Simulation summary

3C-SiC, Y_C, charge +3, Y relaxed off the site, no free-carrier scattering, 1e20 defects/cm³; r²SCAN + T-matrix and Boltzmann transport (remark: this method missed its lab check on dopants that give free carriers; the defect's scattering is probably a little low; may not be converged in the phonon mesh); lattice thermal conductivity at 200 K: 192 W/(m K); lattice thermal conductivity at 400 K: 126 W/(m K); lattice thermal conductivity at 600 K: 97.3 W/(m K)